ScZrRhCu (space group F-43m), at 6 GPa by PBEsol (remark: without LO-TO splitting) => highest Γ-point phonon frequency 246 cm-1
monoclinic zinc tungsten oxide, uniaxial [010] strain of +1% by PBEsol => lowest zone-centre optic mode frequency (negative when imaginary) 85.79 cm-1